We ran DFT (r2SCAN) on the N_C defect in Ta3AlC2 MAX phase (site fraction 1/16) and found that its density of states within about 0.4 eV of the Fermi level is 0.195 states/eV per atom.

We ran DFT (r2SCAN) on Pd3Pt3Si2Ge (Pm) and found that its density of states within about 0.4 eV of the Fermi level is 0.194 states/eV per atom and its energy of mixing from PdPtGe and PdPtSi in the P1 structure is -10.72 meV/atom.

When the Ti_W defect (next to 2 Ge and 8 Si) in W2MoGe2Si4 (Fmm2, #42) (site fraction 1/6) is calculated with r²SCAN+SOC, the density of states within about 0.4 eV of the Fermi level is 0.224 states/eV per atom.

We ran DFT-LDA on TaNbN2 (P31m, #157) and found that its density of states within about 0.4 eV of the Fermi level is 0.124 states/eV per atom.

We ran DFT (PBEsol) on P substituting for C (next to 3 Nb and 3 Ta) in TaNbC2 (P-6m2) (under +1.5% of biaxial strain in the (0001) plane, 25% P) and found that its density of states within about 0.4 eV of the Fermi level is 0.639 states/eV per atom.

We ran MS2 on the Sb_Ru defect in RuO2 (I4_1/amd, #141) (x_Sb = 25%) and found that its density of states within about 0.4 eV of the Fermi level is 0.548 states/eV per atom.

We ran DFT (PBEsol) on the Co_Si^{0} defect in Co2ZrSi2 (I4/mmm, #139) (25-atom supercell) and found that its density of states within about 0.4 eV of the Fermi level is 0.640 states/eV per atom.

When SrCu2Sb2 (P4/nmm, #129) is calculated with DFT (PBE), the density of states within about 0.4 eV of the Fermi level is 0.303 states/eV per atom.